DFT results

near-interfacial oxygen vacancy in the SiO2/Si(111) system (3.3 Å into the amorphous SiO2 from interface 1, at a site bonded to 2 Si) was studied in TASK (remark: one site in one model; shallow levels aren't counted), where its stable charge q for EV ≤ EF ≤ EC of Si equals 0.00 e. Within r2SCAN with semicore states, an O atom (bonded to 2 Ga and 1 Zn at 1.86 to 1.98 Å) in amorphous ternary oxide containing gallium and zinc in a mole ratio of 2 to 1 (defect-free, quenched sample 7) (remark: such values missed their lab check; a learned potential made the glass) is found to have a nuclear quadrupole coupling constant C_Q of ¹⁷O of 6.93 MHz. Within RPBE on rescaled r2SCAN geometries, a free-standing 4.88 nm thick (100) film of PtAl (P213) (40 atomic layers, both faces Al/Pt-terminated and cut 0.92 Å above the next Al/Pt layer) (remark: not checked against measurements) is found to have an energy ΔE above the bulk crystalline phase (T = 0 K) of 0.046 eV atom⁻¹ and an effective surface energy γ_eff at 0 K (excess energy per nominal area) of 1.21 J m⁻². A surface W atom (bonded to 10 W, and to 2 C of the adsorbate; 0.1 Å above the adsorbate-free surface's top heavy atom) beside intact adsorbed C2H4 on clean W(110) surface (coverage 0.88 per nm²) was studied in RPBE ΔSCF on r2SCAN+rVV10 geometries (remark: its lab check passed, but had no case like this), where its W 4f7/2 core-level binding energy (CLBE, Fermi-level reference, aligned to one measured peak) equals 31.31 eV and its binding energy offset of the tungsten 4f7/2 photoemission peak from the substrate's own peak equals -0.08 eV. Within optB88-vdW//rev-vdW-DF2, the reaction Ni(CO)4* → Ni(CO)3* + CO* on Al-terminated Ni2Al3(10-11) (remark: this method puts whole depositions too far uphill; a bond is so stretched that an adsorbate may be little more than its pieces) is found to have an energy of reaction with all species adsorbed separately of -0.61 eV. Within rev-vdW-DF2, the activated complex for sulfur diffusion into the (210) face of TiSi terminated by silicon and titanium (axes b < c < a, 1.0 S atoms/nm², between its most stable site up to 2.15 Å deep and that 2.15 to 4.3 Å deep) (remark: the saddle leads to a state with a displaced host atom) is found to have a smaller of the two sulfur normal-mode frequencies transverse to the reaction path with the host immobilized of 354 1/cm and a S local vibrational mode (LVM) frequency, higher of two normal to the migration path, host frozen of 462 1/cm. The band of the O-C stretch of CH3 bonded to O (mixed with the Hf-O stretch of O bonded to C and Hf; the higher in wavenumber of 2 such; one mode per cell) at the reacting site after the step O-Hf(OMe)3* + H2O → O-Hf(OH)(OMe)2* + MeOH (earlier: Hf(OMe)4 monomer binds at O-H and loses OMe as MeOH) on α-cristobalite SiO2(101) surface with 4.9 single silanol groups per nm² (1.6 nm² cell) was studied in rev-vdW-DF2 (remark: such values missed their lab check in r2SCAN+rVV10; the product may have lower forms), where its wave number (harmonic) equals 1177 1/cm. Within DFT (PBEsol), the band of the antisymmetric C-H stretch of CH3 bonded to In (4 modes per cell) at the reacting site after the step InMe3 → InMe2* + Me* on Ru(0001), with a quarter layer of O in hcp hollows (2×2) (1.0 nm² cell) (remark: such values missed their lab check in r2SCAN+rVV10; another conformer than in r2SCAN+rVV10; the product may have lower forms) is found to have an intensity-weighted harmonic frequency ΣI_iω_i/ΣI_i of 3067 1/cm. Within HSE06 hybrid DFT, interstitial H near the interface of orthorhombic HfO2(100) on amorphous SiO2 (3.5 Å into the orthorhombic HfO2 from interface 1, bonded to 1 O at charge +1, bonded to 3 Hf at charge -1) (remark: one site in one model; the H stays a proton, with its electrons on the stack's own atoms; this method missed its lab check) is found to have an effective Hubbard correlation energy U of the defect at charge 0 of -3.04 eV. An O atom (bonded to 2 In and 2 Ga; 3.99 Å from the defect) at an O vacancy (charge 0; the missing O was bonded to 2 In and 2 Ga; nearest metals Ga at 1.7 Å, Ga at 1.8 Å, In at 2.0 Å, In at 2.4 Å and In at 3.5 Å) in amorphous In-Ga-Zn oxide (In:Ga:Zn = 3:2:1) was studied in r2SCAN meta-GGA (remark: such values missed their lab check; a learned potential made the glass; includes a lasting rearrangement of the glass), where its nuclear quadrupole coupling constant C_Q of ¹⁷O equals -2.69 MHz and its EFG asymmetry parameter η equals 0.47. Within rev-vdW-DF2, the band of the bend of OH bonded to two Zr (the 2nd highest in wavenumber of 4 such; one mode per cell) at the reacting site before the step O-H* + SiMe3(NMe2) → O-SiMe3* + HNMe2 on (001) facet of monoclinic ZrO2 hydroxylated to 7.5 bridging OH sites per nm² (1.1 nm² cell) (remark: such values missed their lab check in r2SCAN+rVV10) is found to have a wave number (harmonic) of 672 1/cm. Within r2SCAN+rVV10, HCOOH on a Si0.5Ge0.5(100) slab with Si-bound OH and Ge-bound H on each dimer, on alternating sides of the row (coverage 0.82 per nm², intact) (remark: one random arrangement of the alloy) is found to have an adsorbate net charge from Bader analysis of -0.02 e and a vacuum level shift ΔE_vac due to adsorption of -0.01 eV. A defect pair of fluorine substituting for oxygen and titanium substituting for hafnium (F_O–Ti_Hf) in ferroelectric orthorhombic HfO2 (charge -1, spin 1, on the O site with 3 Hf at a mean 2.10 Å, about C1 symmetry, nucleus: Ti with 6 O at 2.16 to 2.39 Å and 1 F at 2.20 Å, part of the defect and with the most spin) was studied in PBEsol on HSE06 geometries (remark: transition-metal guests' couplings missed their lab check; much of the isotropic part may be the PAW potential's error; the electron may be partly the host's own; the orbital term is left out, and may be large), where its isotropic hyperfine parameter a for ⁴⁷Ti equals 31.3 MHz. Within rev-vdW-DF2, an ordered monolayer of the phosphonic acid C18H39O3P (R-PO(OH)2 → RPO3* + H2, R = octadecyl) on bare Co(0001) surface (4.76 molecules per nm², 1 per cell) (remark: this kind of calculation missed its lab check; such changes were mostly too negative) is found to have a WF shift vs. uncoated substrate of -1.86 eV. Within r2SCAN+rVV10, the etch step NF3(g) → 3 F (each on 1 Al) + N (on 1 Al and 1 N), with the surface's Al-N formed, and Al-N, Al-N and Al-N parted (NF3 breaking its N-F bond) on bare AlN(10-10) (0.93 nm² cell) (remark: crowded by its periodic images; charges from the smooth valence density) is found to have a total Bader charge of the gas-derived atoms in the adsorbed product state of -2.91 e. Within HSE06 hybrid DFT, a near-interface Si dangling bond (back-bonds to 2 Si, 1 O) with its Si replaced by B, Al2O3 on Si(001) (0.6 Å into the Si from interface 1, the upper (001) face of Si against Al2O3) (remark: one site in one model; not checked against measurements) is found to have a passivation reaction energy (negative if exothermic) exchanging atoms with α-rhombohedral B and Si (Fermi level at mid-gap of Si) of -0.22 eV. Within harmonic transition-state theory on r2SCAN+rVV10//rev-vdW-DF2, the reaction Ir(CH2CHCH2)3* → Ir(CH2CHCH2)2* + CH2CHCH2* on Ir(111) precovered with 3.1 CH2CHCH2 per nm² (1.61 nm² cell) (remark: the same calculation in rev-vdW-DF2 missed its lab check on clean surfaces' barriers; any barrier to entering the layer is left out; may be too fast, as any rise to the separated fragments isn't counted) is found to have a log₁₀ of the reaction probability per gas-surface collision at 300 °C, without blocking by the layer of -0.1. Within DFT (PBEsol), the band of the Si-O stretch of OH bonded to Si (5 modes per cell) at the reacting site before the step O-H* + MoO2Cl2 → O-MoO2Cl* + HCl on Si(111) with each topmost Si atom capped by a single OH group (1.2 nm² cell) (remark: an idealized termination) is found to have an intensity-weighted harmonic frequency ΣI_iω_i/ΣI_i of 813 1/cm. Vacancy-mediated migration of manganese in AuAl2 (Fm-3m) (on Al's site, paired with a vacancy of Al) was studied in r2SCAN meta-GGA, where its net Bader charge of the Mn atom in the transition state equals 0.80 e, its transition-state manganese magnetic moment equals 4.15 Bohr magnetons, its relaxation volume at the saddle point equals 3.2 Å³, its closest Mn-Au contact in the saddle-point configuration equals 2.66 angstrom and its closest Mn-Al contact in the saddle-point configuration equals 2.89 angstrom. Within r2SCAN+rVV10, one H2 molecule on free-standing graphene with a 16-atom hole (four rings, fused as in pyrene) whose 10 rim atoms are replaced by O is found to have a ΔZPE at the permeation transition state relative to the gas phase of 0.026 eV. Within r2SCAN on r2SCAN+rVV10 geometries, a substrate-free (10-10) slab of 4 cation planes cut from hexagonal La2O3 (space group P-3m1) (indexed on a 3.9 × 3.9 × 6.1 Å cell, 2×1 cell, with 5 H2O taken up on each face per 48 Å² cell) (remark: the same calculation in r2SCAN+rVV10 missed its lab check) is found to have an E_surf (mean of both faces, relative to the crystal and free H2O at 0 K) of -1.10 J m⁻². Within HSE06 on r2SCAN geometries, a Zn atom (bonded to 4 O; 2.25 Å from the defect) at two interstitial H from a split H2 (charge 0; as one H on metal and a hydroxyl; the metals nearest to either H are Zn at 1.7 Å, Zn at 1.8 Å, Zn at 2.2 Å, In at 2.6 Å and In at 2.8 Å) in amorphous In-Ga-Zn oxide (In:Ga:Zn = 2:1:3) (remark: such values missed their lab check; a learned potential made the glass) is found to have a ⁶⁷Zn quadrupolar coupling constant C_Q of 14.8 MHz. Within r2SCAN meta-GGA, the 12 O atoms (those within 4 Å of the defect) at an O vacancy (charge +2; the missing O was bonded to 1 In, 2 Ga and 1 Zn; nearest metals Zn at 2.2 Å, Ga at 2.3 Å, Ga at 2.4 Å, In at 2.5 Å and Zn at 3.4 Å) in a-InGaZnO (In:Ga:Zn = 3:1:2) (remark: not checked against measurements; a learned potential made the glass; without the cell's charged background, about 0.2 eV higher per unit of positive charge) is found to have an average defect-induced change in the initial-state O 1s binding energy of the same atoms of 0.21 eV. The recoil ejection of Cl from the surface of a-InGaZnO4 dosed with 1.7 HCl per nm², starting from the bare surface (kick along the outward normal to the Cl atom, which has 1 Cl-Ga bond to the surface and lies 0.61 Å below the highest atom, 1.16 nm² cell at 0 K, one trajectory after a recoil of 5.158 eV) was studied in r2SCAN molecular dynamics (remark: a learned potential made the glass), where its maximum restoring force F_max on Cl equals 2.36 eV/Å, its chlorine height increase Δh at peak force equals 0.67 angstrom, its outgoing angle θ_out measured from the normal as the Cl gets clear of the surface equals 29 deg, its in-plane Ek of the Cl recoil as it escapes the surface equals 0.21 eV, its instantaneous kinetic energy of the substrate atoms as the Cl breaks clear equals 0.19 eV and its largest slab-atom displacement at the moment the ejected Cl comes clear equals 0.91 angstrom.